{"compound": "AgGa", "space_group": "R-3m", "method": "r2SCAN", "⟨V_Bader⟩(Ag) [Å^3]": 17.8, "⟨V_Bader⟩(Ga) [Å^3]": 16.4}
{"compound": "Li4PbO4", "space_group": "Cmcm", "method": "HSE06", "theoretical band gap [eV]": 3.00}
{"compound": "RbTlBe2F6", "space_group": "Imma", "method": "HSE06", "theoretical min. direct gap [eV]": 5.45, "bandgap calculated with spin–orbit coupling (SOC) [eV]": 5.19, "theoretical minimum direct band gap with spin-orbit coupling [eV]": 5.19}
{"compound": "Sr3CaCu4O8", "space_group": "Pmmm", "method": "r²SCAN+U", "E_f [eV atom⁻¹]": -1.99}